First-principles data

## CaO2 (#15), +3% axial strain along [010] at fixed cross-section
GGA-PBEsol results
remark: without LO-TO splitting
highest-frequency Γ mode without LO–TO splitting: 880 1/cm

## AlCo3Pt2 (#10)
r²SCAN results
remark: doubtful: the cell isn't fully relaxed; without LO-TO splitting
highest-frequency Γ mode without LO–TO splitting: 360 1/cm

## TaRuCo (#194), uniaxial [0001] strain of -1.5%
GGA-PBEsol results
remark: without LO-TO splitting
highest-frequency Γ mode without LO–TO splitting: 285 1/cm

## Mn3Ge (#139), +1% (100) biaxial strain, out-of-plane dimension fixed
GGA-PBEsol results
remark: not the ground state; without LO-TO splitting
highest-frequency Γ mode without LO–TO splitting: 307 1/cm

## InCl2Br (#12)
r2SCAN+D3(BJ) results
remark: without LO-TO splitting
highest-frequency Γ mode without LO–TO splitting: 282 1/cm

## Fe2BiSbO8 (#71), uniaxial [100] strain of +0.8%
r²SCAN results
remark: without LO-TO splitting
highest-frequency Γ mode without LO–TO splitting: 703 1/cm

## Ti3Ru (#71), biaxially strained by -1% in the (001) plane
GGA-PBEsol results
remark: without LO-TO splitting
highest-frequency Γ mode without LO–TO splitting: 300 1/cm

## ScRhAu2 (P4/mmm), +3% uniaxial strain along [110], other dimensions held
PET-MAD-S 1.6 (machine-learned potential) results
remark: without LO-TO splitting
highest-frequency Γ mode without LO–TO splitting: 205 1/cm